First-principles data

formula	symmetry	functional	remark	energy of mixing from ScRuSi and ScFeSi in the P-62m structure [meV/atom]
Sc₃Fe₂RuSi₃	Amm2	r2SCAN+SOC	doubtful: it includes the strain energy of another functional's geometry	3.140